Computed values

* SrAuAl (space group P4/nmm): DFT-r2SCAN formation energy -0.66 eV/atom